Calculated properties

PbIn$_{2}$ (#225) by PET-MAD-S 1.6 (machine-learned potential) (remark: without LO-TO splitting) → highest zone-center phonon frequency 90 cm-1